Sn3SiO8 in R-3 (+1% biaxial strain in the (0001) plane) was studied in optB88-vdW, where its electron effective mass equals 0.12 m_e.
Within r²SCAN+rVV10, Al₃ScLa₂O₉ in P3̄m1 (lattice parameters set to La₂YAl₃O₉ values) is found to have an electron effective mass of 0.90 m_e.
Within DFT-PBE, NbAlSr₂O₆ in P4/mmm (-0.75% [100] uniaxial strain) is found to have an electron effective mass of 0.40 m_e.
Within DFT-r2SCAN, Ti₂AlKO₆ in P4/mmm is found to have an electron effective mass of 0.46 m_e.
GeSc₄Te₇ in P3̄m1 was studied in PBE+D2, where its electron effective mass equals 0.58 m_e.
gallite (GaCuS₂) was studied in DFT-PBE, where its electron effective mass equals 0.11 m_e. When it is measured, the electron mass is 0.13 m_e (phase-shift-difference).
thortveitite-type Mg2As2O7 in C2/m was studied in LAK, where its electron effective mass equals 0.41 m_e.
AgCuK₄P₂ in C2/m was studied in DFT-PBEsol, where its electron effective mass equals 0.37 m_e.
Within DFT-PBEsol, matlockite (PbFCl) in P4/nmm is found to have an electron effective mass of 0.42 m_e.
Within DFT-PBE, CaMgTe4 in P21/c (remark: doubtful) is found to have an electron effective mass of 0.76 m_e.
Na₄H₃F in Pm3̄m (+1% uniaxial deformation along [110], cell otherwise fixed) was studied in rev-vdW-DF2, where its electron effective mass equals 0.43 m_e.
Li₂SbVO₆ in R3̄ was studied in DFT-PBEsol, where its electron effective mass equals 1.20 m_e.
Within DFT-PBE, Ti3Pt3Ge2Si in I-4m2 (+1.5% biaxial strain in the (001) plane) (remark: doubtful) is found to have an electron effective mass of 0.54 m_e.
Within RPBE, a 2D form of CdF₂ (εxx = +3.2%, other strain components zero, x ∥ shortest lattice vector) is found to have an electron effective mass of 0.58 m_e.
Within DFT-PBE, TiZrBa₂O₆ in P4/mmm is found to have an electron effective mass of 0.61 m_e.
LuGaO₃ in Cm was studied in DFT-PBE (remark: doubtful: the cells may differ in a second way, such as a distortion that only some of them made, so their differences needn't come from the stated change), where its electron effective mass equals 0.33 m_e.
TiSiO4 in C2/m (+1.5% uniaxial strain along [010]) was studied in DFT-PBEsol, where its electron effective mass equals 1.23 m_e.
Within DFT-PBE, Cd₄CCl₄ in I4/mmm is found to have an electron effective mass of 0.12 m_e.
Within GLLB-SC, PtSnS₄ in C2/m (+3% equibiaxial strain in (001)) is found to have an electron effective mass of 0.47 m_e.
InLiNa₂P₂ in P4̄m2 was studied in DFT-PBE, where its electron effective mass equals 0.08 m_e.
SnGe2SiO8 in P3 (at 15 GPa) was studied in DFT-PBE, where its electron effective mass equals 0.49 m_e.
SnSi3O8 in Fmm2 was studied in DFT (LDA), where its electron effective mass equals 0.86 m_e.
SnTiBa₂O₆ in Fm3̄m was studied in DFT (LDA), where its electron effective mass equals 0.47 m_e.
Within DFT-PBE, cubic perovskite TiBaO₃ is found to have an electron effective mass of 0.61 m_e. As measured, TiBaO3 (P4mm) has an electron mass of 6.5 m_e (n-type).
ScLaO₃ in C2/m (under 9 GPa) was studied in DFT (LDA) (remark: doubtful), where its electron effective mass equals 1.29 m_e.
alpha-HGaO₂ in Pnma was studied in DFT-PBEsol, where its electron effective mass equals 0.29 m_e.
A 2D form of Zr₂Se₃S was studied in DFT (LDA), where its electron effective mass equals 0.33 m_e.
beta-HgCu₂I₄ in I4̄2m (+1.2% [110] uniaxial strain) was studied in DFT-PBE, where its electron effective mass equals 0.19 m_e.
Within revTPSS, Cu2GaAlO4 in P-3m1 (-0.5% uniaxial strain along [11-20]) is found to have an electron effective mass of 0.54 m_e.
K₂SbNbO₆ in Pm (sheared by +4.5% between the [100] and [010] axes) was studied in DFT-PBEsol (remark: doubtful: it relaxed to a cell whose proportions differ from the given one's by over 8%), where its electron effective mass equals 0.25 m_e.
GaScYN₃ in Imm2 was studied in DFT-PBEsol, where its electron effective mass equals 0.34 m_e.
Pb4Nb2O9 in P-3m1 was studied in DFT-r2SCAN (remark: doubtful: the result may have an error that comes from the set-up or the analysis), where its electron effective mass equals 0.54 m_e.